First-principles data

Co₂FeY₂ (Immm, #71) / DFT (r2SCAN) / magnetic moment per atom: 0.0 μ_B/atom
Ba2Bi2O5 (P21/c) / GW (G0W0 from HSE06) / calculated bandgap: 3.6 eV
Co₃BO₇P (Cm, #8) / r2SCAN+U / calculated lowest direct bandgap: 3.44 eV
ScI3 (R-3), (0001) surface / r2SCAN+rVV10 / surface energy σ: 0.1 J m⁻²
Mg₃Sr₂H₁₀ (C2/m, #12), (312̄) surface plane / DFT (r2SCAN) / surface energy σ: 0.6 J m⁻²
Ta₃O₇F (Cmmm, #65) / DFT (r2SCAN) / incompressibility: 256 GPa
orthorhombic BeSiN₂ / DFT (r2SCAN) / rigidity modulus: 188 GPa / modulus of elasticity: 445 GPa
Al₄Fe₃Mn (P4/mmm, #123) / DFT (r2SCAN) / largest atomic magnetic moment: 2.98 μB / magnetisation μ_0M: 0.06 T / spin polarization ratio at the Fermi energy (absolute value): 14 % / energy gain of the FM state over the most stable alternative spin configuration: -78 meV per magnetic atom